In3Al2GaP3As3 (space group Cm), -1% strain applied along the [001] axis | DFT-PBE | conduction-band effective mass: 0.06 m₀
quartz-type BeF2 (space group P3_121), under +0.75% shear between [11-20] and [0001] | DFT-PBE | conduction-band effective mass: 0.67 m₀
GeSi5 (space group Imm2) | GFN1-xTB (tight binding) (remark: doubtful) | conduction-band effective mass: 0.35 m₀
WMo3S4Te4 (space group Pm), ε_biax = +3% in the (001) plane, all other strains zero | MS2 | conduction-band effective mass: 0.70 m₀
In2AlPAs2 (space group Cm), at p = 4 GPa | MS2 | conduction-band effective mass: 0.09 m₀
Cs2PbSe3 (space group C2/m) | DFT-r2SCAN (remark: doubtful) | conduction-band effective mass: 1.81 m₀
InBiSb4Se6Te3, ultrathin sheet | r²SCAN+D4 (remark: doubtful) | conduction-band effective mass: 0.59 m₀
ZnPtF6 (space group R-3), -1% strain applied along the [11-20] axis | DFT-PBEsol (remark: doubtful) | conduction-band effective mass: 2.78 m₀
ordered Sn0.5Si0.5O2 (space group Cc) | DFT-PBEsol | conduction-band effective mass: 0.54 m₀
YbZnS2 (space group R-3m), at p = 8 GPa | LAK | conduction-band effective mass: 0.35 m₀
wurtzite GaP (space group P6_3mc), ε_biax = +1.5% in the (0001) plane, all other strains zero | DFT (LDA) | conduction-band effective mass: 0.17 m₀; vs expt.: GaP (F-43m): electron mass = 0.25 m_e (n-type, cyclotron mass, B along [100], pulsed-field cyclotron resonance)
HfTiS4 (space group P21/m) | DFT-PBE | conduction-band effective mass: 0.46 m₀
ordered SnS1.75Se0.25 (space group Cm), -1% strain applied along the [001] axis | DFT (LDA) | conduction-band effective mass: 0.31 m₀
In5GaAl2N8 (space group Cm), -3.6% biaxial strain in the (001) plane | DFT-PBEsol | conduction-band effective mass: 0.11 m₀
Ba2Bi2O5 (space group P21/c) | BLYP | conduction-band effective mass: 0.58 m₀
LiNbO3-type ZnGeO3 (space group R3c) | DFT-PBEsol | conduction-band effective mass: 0.22 m₀